Crystal & Symmetry & System & Functional & Remark & Result \\
\hline
low quartz (SiO₂) & - & complex formed by a C substitutional on Si and a N substitutional on O, charge 0, C1 symmetry, local vibrational mode: the highest of 4, in a phonon gap & HSE06 at r2SCAN's lattice & its lab check passed, but had no case like this & ν_harm 1041 cm⁻¹ \\
H-covered Si(110) & - & band of the Si-H stretch of SiH bonded to Ge and two Si (one mode per cell) at the reacting site after the step H* + H* → H2(g) (at two bonded surface atoms (Si-H and Ge-H)), 1.3 nm² cell & rev-vdW-DF2 & the product may have lower forms & ν̃_harm 2050 cm⁻¹ \\
β-Si₃N₄(0001) surface terminated with 6.0 NH₂ and 6.0 NH per nm² & - & band of the N-H stretch of hydrogen-bonded NH2 bonded to Mo and Si (one mode per cell) at the reacting site after the step Mo(CO)6 → Mo(CO)5* + CO, 1.5 nm² supercell & r2SCAN+rVV10 & such values missed their lab check in r2SCAN+rVV10; the product may have lower forms & ν̃_harm 3323 cm⁻¹; harmonic band position after H → D exchange 2413 cm⁻¹ \\
h-BN & P63/mmc & interstitial H, at the measured lattice, charge -1, C3v symmetry, local vibrational mode: the only one, mainly a stretch of B-H & GGA-PBEsol & - & ν_harm 2464 cm⁻¹ \\
m-ZrO₂ & - & complex formed by a Cl substitutional on O and the H interstitial, charge 0, at a 3-fold site of O, C1 symmetry, local vibrational mode: the 3rd highest of 3 & PBEsol at r2SCAN's lattice & - & harmonic vibrational frequency (72-site supercell, single k-point) 849 cm⁻¹ \\
4H-SiC & - & complex formed by a P substitutional on C and the O interstitial, 4H polytype, charge -1, Cs symmetry, local vibrational mode: the only one found about its light atoms, mainly a stretch of Si-O & RPBE at r2SCAN's lattice & the structure may be metastable in r2SCAN & ν_harm 994 cm⁻¹ \\
monoclinic HfO2 & P21/c & Al on Hf's site next to interstitial H, charge 0, C1 symmetry, local vibrational mode: the 2nd highest of 2, a bend or wag of H across its bond to O & PBEsol at r2SCAN's lattice & - & ν_harm 972 cm⁻¹ \\
gaseous BrF3⁺ & - & doublet, cation of: bromine trifluoride & ωB97X-D3(BJ) & - & harmonic vibrational frequency of mode 1 of 6 (ascending order) 182 cm⁻¹; harmonic vibrational frequency of mode 2 of 6 (ascending order) 278 cm⁻¹; harmonic vibrational frequency of mode 3 of 6 (ascending order) 389 cm⁻¹; harmonic vibrational frequency of mode 4 of 6 (ascending order) 659 cm⁻¹; harmonic vibrational frequency of mode 5 of 6 (ascending order) 693 cm⁻¹; harmonic vibrational frequency of mode 6 of 6 (ascending order) 786 cm⁻¹ \\